Al4Ga2P3As3 [#8] / MACE-MPA-0 (machine-learned potential) / lowest optical-branch frequency at the BZ center (negative for an imaginary mode): 64.73 cm⁻¹
Ga5N2P2As [#44], +2% strain along the [010] axis, no transverse cell relaxation / DFT (r2SCAN) / strain energy: 4.302 meV atom⁻¹ / σ_uniaxial (tensile > 0): 4.076 GPa
PtSmGe [#63] / HISS / calculated VBM–CBM gap: 0.00 eV
LuScCu2O2Se2 [P4mm], -4.5% uniaxial strain along [110], other dimensions held / DFT (r2SCAN) / average nearest-neighbor distance: 2.291 Å / minimum distance from O to its nearest neighbors: 2.082 Å / first-shell O bond distance (max.): 2.175 Å
IrAl2 [Fm-3m], -1% uniaxial strain along [111] / DFT (LDA) / density of states within about 0.2 eV of the Fermi energy: 0.407 states/eV per atom / mean magnitude of the group velocity on the Fermi surface: 8.634 10⁵ m/s / strain energy: 0.729 meV atom⁻¹ / σ_uniaxial (tensile > 0): -1.403 GPa
CdPb2S2Se [#44] / hybrid DFT (HSE06) / calculated VBM–CBM gap: 1.02 eV
AgH4C2N3Se2 [#14] / SevenNet-0+D3(BJ) (machine-learned potential) / V/N: 13.3 Å³/atom
In5AgLa [#123], ε_biax = -1.5% in the (001) plane / DFT-PBEsol / V/N: 24.6 Å³/atom